{"compound": "monoclinic Sn3Ru2Y3", "space_group": "C2/m, no. 12", "method": "r2SCAN meta-GGA", "V/N [A^3/atom]": 23.7}
{"compound": "rhombohedral ZrPm3Rb3S8", "space_group": "R-3m, no. 166", "method": "r²SCAN+rVV10", "V/N [A^3/atom]": 29.3}
{"compound": "trigonal InSrCsBr6", "space_group": "P312, no. 149", "method": "r²SCAN+rVV10", "V/N [A^3/atom]": 41.3}
{"compound": "trigonal SnFe8Nb3", "space_group": "P3m1, no. 156", "method": "r2SCAN meta-GGA", "V/N [A^3/atom]": 13.8}